trigonal Pd2Ag7(10-10) surface in No. 162, 17.0 Å thick / LDA / E_vac − EF 4.49 eV
Au2Ag in Cmcm, (100) surface, 4.1 Å film / GGA-PBEsol (remark: doubtful) / E_vac − EF 5.00 eV
orthorhombic BaRu2Ge2(100) surface in No. 70, 7.9 Å thick / HSE / E_vac − EF 3.76 eV
GaBNP, Ge substituting for Ga in a sheet, 1 in 8 / r²SCAN / E_vac − EF 3.44 eV
monoclinic Fe3Ni7(100) surface in No. 12, 12.4 Å thick / GGA-PBEsol / E_vac − EF 4.27 eV
monoclinic AgSn2Bi(010) surface in No. 11, 13.0 Å thick / WC / E_vac − EF 4.17 eV
Ru2PtGa3, (010) film, about 13 Å thick ({110} on the underlying cubic axes), with Fe for the outermost Ru / r²SCAN / E_vac − EF 4.53 eV
tetragonal LaCoIrGe2(100) surface in No. 119, 6.1 Å thick / r²SCAN / E_vac − EF 3.77 eV